Simulation summary

rubidium mercury palladium chloride (Rb2Hg2PdCl8) (C2/m)
functional: r2SCAN+rVV10
density ρ: 4.58 g cm⁻³
energy above the convex hull of competing phases: -15 meV/atom
cohesive energy (E_coh): 2.71 eV per atom

strontium yttrium protactinium oxide (Sr2YPaO6) (Fm-3m)
functional: r²SCAN
cell volume per atom: 17 Å³/atom

SrCaTl14 (P4/mmm)
functional: r²SCAN
ΔHf: -0.1 eV per atom

NaBi3O4Br2 (Amm2)
functional: r2SCAN, of the electrons alone
refractive index: 2.250
double refraction: 0.184

cesium lutetium iodide (CsLuI3) (P63/mmc)
functional: r2SCAN+rVV10, from the optical spectrum
plasma frequency of the Drude term: 2.19 eV

Li2Th(CN2)3 (R32)
functional: GGA-PBEsol
ΔHf: -0.6 eV per atom

sodium thallium silver fluoride (Na2TlAgF6) (R3)
functional: HSE
calculated direct gap Eg^dir: 3.34 eV

calcium iridium boride (CaIrB) (Cmce)
functional: r²SCAN
density ρ: 7.49 g cm⁻³
energy above the convex hull of competing phases: 16 meV/atom
cohesive energy (E_coh): 5.77 eV per atom
density of states at the Fermi level: 0.29 per eV per atom

strontium iridium silicide (SrIrSi) (P4/nmm)
functional: r2SCAN+rVV10
ΔHf: -0.8 eV per atom

ThRhAu (P4/nmm)
functional: r²SCAN
cell volume per atom: 21 Å³/atom

SrCu2(BO3)2 (I-42m)
functional: r²SCAN
largest local moment: 0.65 μB
magnetization: 0.00 T
energy of the lowest non-ferromagnetic order relative to the ferromagnetic state: -16 meV per magnetic atom

CsNa2AsS4 (I-42m)
functional: r2SCAN+rVV10
remark: without LO-TO splitting
maximum zone-center phonon frequency (no LO-TO splitting): 408 cm-1

aluminum tantalum oxide (AlTaO4) (P2/c), temperature: 300, grain: 20
functional: r²SCAN
ratio of maximum to minimum directional lattice thermal conductivity at room temperature from the Boltzmann transport equation with the r2SCAN functional: 1.71
fraction of the phonon thermal conductivity carried by interband tunneling at room temperature (r2SCAN BTE): 4 %
Γ_4ph/Γ_total of heat-carrying phonons at room temperature (r2SCAN, BTE): 3 %

gallium hafnium selenide (Ga2HfSe4) (P-3m1)
functional: r2SCAN+D4
ΔHf: -1.1 eV per atom

zinc-blende ZnSe (F-43m)
functional: HSE
calculated direct gap Eg^dir: 2.42 eV
experiment: band gap 2.67 eV (zincblende)

lithium thallium oxide (LiTlO2) (I41/amd)
functional: r2SCAN, of the electrons alone
refractive index: 2.436
double refraction: 0.156

LiNbRhIn intermetallic (F-43m)
functional: r2SCAN with spin-orbit coupling
spin splitting at the top of the valence band with the r2SCAN meta-GGA: 30 meV
r²SCAN spin-splitting energy ΔE at the CBM: 0.000 meV
r²SCAN conduction-band-edge Rashba constant: 0.07 eV Å
fraction of the CBM spin texture along a single axis (r2SCAN): 50 %
r2SCAN overall share of conduction-band-edge spins along a single axis: 33 %

Li7NBr4 (Imm2)
functional: r2SCAN+rVV10
total magnetic moment per atom: 0.0 μB/atom

alpha-LiBi
functional: r2SCAN+rVV10
ΔHf: -0.4 eV per atom

tantalum sulfide (TaS3) (P-1)
functional: r²SCAN
smallest direct gap of the r2SCAN band structure underlying the model: 0.60 eV
experiment: TaS3 (orthorhombic, C2221): band gap 0.14 eV (Peierls gap 2Δ of the charge-density-wave state)

BaCuZnP2 (I-4m2), wavelength: 633, thickness: 10
functional: GGA-PBEsol
C*: 3
flat-surface absorptance averaged over the solar spectrum: 59 %
visible light transmittance of a 10 nm thick film: 48 %
photon-energy span of the hyperbolic band: 0.00 eV

titanium rhodium boride (Ti2Rh6B) (Fm-3m)
functional: r²SCAN
calculated band gap: 0.0 eV

Li3(NH2)2Br (C2)
functional: HSE06+D3
cell volume per atom: 10 Å³/atom

Be(OH)F (Pmn21), gap: G0W0
functional: the Bethe-Salpeter equation (on r2SCAN's bands)
Eb^BSE (lowest singlet exciton): 1.590 eV
energy of the first bright exciton relative to the lowest singlet exciton: 0.000 meV
total oscillator strength of the first bright excitonic transition: 1.07 per nm³
singlet–triplet energy gap ΔEST: 484.7 meV